Simulation summary

BaCu2(PO4)2 (P-1) | r2SCAN | calculated smallest direct band-gap energy Eg,dir: 1.65 eV
ordered BeSe0.5S0.5 (I-42d) | GW (G0W0@r2SCAN) | calculated smallest direct band-gap energy Eg,dir: 4.48 eV | renormalisation factor Z at the valence-band maximum: 0.81 | QP weight at the CBM: 0.83 | calculated Eg (with SOC): 4.41 eV | calculated lowest direct energy gap with spin–orbit effects: 4.41 eV
Ra3U2N6 (I4/mmm) | HSE06 | calculated smallest direct band-gap energy Eg,dir: 0.55 eV | calculated Eg (with SOC): 0.21 eV | calculated lowest direct energy gap with spin–orbit effects: 0.24 eV
Ag5Au3S4 (P1) | HSE06 | calculated smallest direct band-gap energy Eg,dir: 1.71 eV | calculated Eg (with SOC): 1.35 eV | calculated lowest direct energy gap with spin–orbit effects: 1.64 eV
GdAcO3 (Pnma) | HSE06 | calculated smallest direct band-gap energy Eg,dir: 5.65 eV | calculated Eg (with SOC): 5.52 eV
ErYO2(OH)2 (Pm) | HSE06 (remark: 4f levels left out) | calculated smallest direct band-gap energy Eg,dir: 5.80 eV
Sr2NpS4 (Pbam) | HSE06 | calculated smallest direct band-gap energy Eg,dir: 2.53 eV
RaAs3 (C2/m) | HSE06 | calculated smallest direct band-gap energy Eg,dir: 0.33 eV | calculated Eg (with SOC): 0.16 eV | calculated lowest direct energy gap with spin–orbit effects: 0.33 eV